Crystal; Space group; Case; Theory; Remark; Result
HfTiAl2; P4/mmm; +4.5% shear strain between [001] and [110]; MS-PBEl; -; "density of electronic states g(E) within roughly 0.2 eV on either side of the Fermi level 0.755 states/eV per atom; mean magnitude of the group velocity on the Fermi surface 4.346 10⁵ m/s; E_strain 12.04 meV per atom; stress in shear 4.878 GPa"
Sr2AuGe; No. 38; at the lattice parameters of Sr2IrGe; DFT (r2SCAN); -; "density of electronic states g(E) within roughly 0.2 eV on either side of the Fermi level 0.623 states/eV per atom; mean magnitude of the group velocity on the Fermi surface 3.768 10⁵ m/s; direction-averaged ω_p 3.301 eV; orientation-averaged ρλ product 22.10 10⁻¹⁶ Ω m²"
Ir5CuAl4; P4/mmm; -; N12; -; density of electronic states g(E) within roughly 0.2 eV on either side of the Fermi level 0.246 states/eV per atom
Sr2NiCuSb2; No. 187; biaxially strained by +2.4% in the (0001) plane; r²SCAN+rVV10; -; "density of electronic states g(E) within roughly 0.2 eV on either side of the Fermi level 0.686 states/eV per atom; E_strain 13.86 meV per atom; average in-plane normal stress (+ tensile, − compressive) 3.383 GPa"
NaMoCl6; No. 148; +2% uniaxial strain parallel to [0001]; OFR2; -; "density of electronic states g(E) within roughly 0.2 eV on either side of the Fermi level 0.648 states/eV per atom; DOS spin polarization near E_F 99.99 %; maximum local spin moment 0.893 Bohr magnetons; E_strain 0.165 meV per atom; uniaxial stress σ (positive in tension) 0.506 GPa"
Pt3Pd5; R-3m; on the lattice of Pt3Ag5; DFT (r2SCAN); doubtful; density of electronic states g(E) within roughly 0.2 eV on either side of the Fermi level 2.091 states/eV per atom
Au5SiP; P4/mmm; -; DFT (LDA); -; density of electronic states g(E) within roughly 0.2 eV on either side of the Fermi level 0.291 states/eV per atom
V2CuSi; No. 123; -; rMS-RPBEl; -; density of electronic states g(E) within roughly 0.2 eV on either side of the Fermi level 0.540 states/eV per atom
ZrAu5Sb; No. 123; -; DFT (r2SCAN); -; density of electronic states g(E) within roughly 0.2 eV on either side of the Fermi level 0.533 states/eV per atom
NbB4; No. 71; at the lattice parameters of CrB4; hybrid DFT (HSE06); -; density of electronic states g(E) within roughly 0.2 eV on either side of the Fermi level 0.201 states/eV per atom
Mg4RhAg; No. 123; -; AM05; -; density of electronic states g(E) within roughly 0.2 eV on either side of the Fermi level 0.284 states/eV per atom
Ag2Si; No. 166; at the lattice parameters of Li2Si; HISS; -; density of electronic states g(E) within roughly 0.2 eV on either side of the Fermi level 0.174 states/eV per atom
Ti2IrN; R-3m; -; r²SCAN+SOC; -; "density of electronic states g(E) within roughly 0.2 eV on either side of the Fermi level 0.680 states/eV per atom; mean magnitude of the group velocity on the Fermi surface 3.855 10⁵ m/s"
WRh3; No. 194; -; HISS; doubtful; density of electronic states g(E) within roughly 0.2 eV on either side of the Fermi level 0.449 states/eV per atom
Fe6AlGe; P4/mmm; -; BEEF-vdW; -; "density of electronic states g(E) within roughly 0.2 eV on either side of the Fermi level 0.482 states/eV per atom; DOS spin polarization near E_F -61.24 %; maximum local spin moment 2.348 Bohr magnetons"
YScAu2Ga2; No. 164; at the lattice parameters of YScCu2Ga2; DFT (PBEsol); -; "density of electronic states g(E) within roughly 0.2 eV on either side of the Fermi level 0.374 states/eV per atom; direction-averaged ω_p 4.592 eV; ω_p (basal plane) 4.620 eV; Drude plasma frequency for light polarized along c 4.536 eV; orientation-averaged ρλ product 15.70 10⁻¹⁶ Ω m²; ab-plane ρ × λ 16.80 10⁻¹⁶ Ω m²"
ZrV2B6; No. 191; at the lattice parameters of NbV2B6; MS2; -; density of electronic states g(E) within roughly 0.2 eV on either side of the Fermi level 0.345 states/eV per atom
LaYSbC2; I4mm; -; hybrid DFT (HSE06); doubtful; density of electronic states g(E) within roughly 0.2 eV on either side of the Fermi level 0.345 states/eV per atom
Nb2Ag; No. 129; -; MS-PBEl; -; density of electronic states g(E) within roughly 0.2 eV on either side of the Fermi level 0.796 states/eV per atom
BaMgAuAg; No. 160; -; MS-PBEl; -; "density of electronic states g(E) within roughly 0.2 eV on either side of the Fermi level 0.513 states/eV per atom; mean magnitude of the group velocity on the Fermi surface 6.134 10⁵ m/s"
Ca3Al4Zn2; No. 189; at the lattice parameters of Ca3Al4Sn2; DFT (PBEsol); doubtful; density of electronic states g(E) within roughly 0.2 eV on either side of the Fermi level 0.476 states/eV per atom
IrGe2; No. 225; -; HISS+SOC; -; "density of electronic states g(E) within roughly 0.2 eV on either side of the Fermi level 0.371 states/eV per atom; mean magnitude of the group velocity on the Fermi surface 7.291 10⁵ m/s"
C16 Zr2Ni; I4/mcm; -; hybrid DFT (HSE06); -; density of electronic states g(E) within roughly 0.2 eV on either side of the Fermi level 0.641 states/eV per atom
InHgBi2As2; Pm; -; DFT (LDA); -; density of electronic states g(E) within roughly 0.2 eV on either side of the Fermi level 0.420 states/eV per atom
NiCoSe2; No. 166; -; DFT (LDA); -; "density of electronic states g(E) within roughly 0.2 eV on either side of the Fermi level 1.013 states/eV per atom; mean magnitude of the group velocity on the Fermi surface 1.794 10⁵ m/s; DOS spin polarization near E_F -53.05 %; maximum local spin moment 0.473 Bohr magnetons"
LaIrZn; No. 187; +0.8% uniaxial strain parallel to [1-100]; SOGGA; -; "density of electronic states g(E) within roughly 0.2 eV on either side of the Fermi level 0.468 states/eV per atom; mean magnitude of the group velocity on the Fermi surface 4.240 10⁵ m/s; E_strain 0.084 meV per atom; uniaxial stress σ (positive in tension) 0.076 GPa"
Sc2PdAg; No. 225; -; PBEsol+SOC; -; density of electronic states g(E) within roughly 0.2 eV on either side of the Fermi level 0.807 states/eV per atom
Ba2CaAu; No. 123; at the lattice parameters of Ba2SrAu; hybrid DFT (HSE06); -; "density of electronic states g(E) within roughly 0.2 eV on either side of the Fermi level 1.004 states/eV per atom; mean magnitude of the group velocity on the Fermi surface 3.232 10⁵ m/s"
La2AsTe; No. 123; -; HISS+SOC; -; "density of electronic states g(E) within roughly 0.2 eV on either side of the Fermi level 0.291 states/eV per atom; mean magnitude of the group velocity on the Fermi surface 8.690 10⁵ m/s"
HfPdNi2Ge2; No. 99; biaxially strained by +3% in the (001) plane; DFT (PBEsol); -; "density of electronic states g(E) within roughly 0.2 eV on either side of the Fermi level 0.935 states/eV per atom; direction-averaged ω_p 3.876 eV; ω_p (basal plane) 4.147 eV; Drude plasma frequency for light polarized along c 3.269 eV; orientation-averaged ρλ product 10.11 10⁻¹⁶ Ω m²; ab-plane ρ × λ 9.353 10⁻¹⁶ Ω m²"
ZnNi2Cu3; P6/mmm; -; WC; -; density of electronic states g(E) within roughly 0.2 eV on either side of the Fermi level 0.499 states/eV per atom
Sc3Li2Zn; No. 123; -; DFT (LDA); -; density of electronic states g(E) within roughly 0.2 eV on either side of the Fermi level 1.270 states/eV per atom